Computed values

We ran r2SCAN meta-GGA on the (20-23) facet of Ti3ZnN2 (space group P6_3/mmc, hexagonal) and found that its E_surf is 1.98 J m-2. We ran r2SCAN meta-GGA on the (0001) facet of AlMg2Tm3 (space group P-3m1, trigonal) and found that its E_surf is 1.26 J m-2. We ran r2SCAN+rVV10 on the (103) facet of CuRbTe2 (space group P4/nmm, tetragonal) and found that its E_surf is 0.35 J m-2. We ran r2SCAN meta-GGA on the (201) facet of Cr7YNd8O24 (space group P-1, triclinic) and found that its E_surf is 1.43 J m-2. We ran r2SCAN meta-GGA on the (010) facet of CsSb2F7 (space group C2/c, monoclinic) and found that its E_surf is 0.15 J m-2. When the (20-21) surface of SrRh3Ge2 (space group P6/mmm) is calculated with r2SCAN+rVV10, the E_surf is 1.66 J m-2. When the (20-1) facet of Ti5Te8 (space group C2/m, monoclinic) is calculated with r2SCAN meta-GGA, the E_surf is 0.40 J m-2. We ran r2SCAN meta-GGA on the (201) facet of B20 rhenium monosilicide and found that its E_surf is 2.61 J m-2. When the (103) facet of Ga16Co3Gd4 (space group P4/mmm, tetragonal) is calculated with r2SCAN meta-GGA, the E_surf is 1.30 J m-2. When the (100) facet of V4MnNiO12 (space group C2, monoclinic) is calculated with r2SCAN+U, the E_surf is 0.57 J m-2. When the (10-12) facet of Zr9O2N4 (space group P-3c1, trigonal) is calculated with DFT (PBEsol), the E_surf is 2.10 J m-2. We ran r2SCAN meta-GGA on the (210) facet of AgNi2Zr2 (space group P4/mbm, tetragonal) (ISPIN = 1) and found that its E_surf is 1.93 J m-2.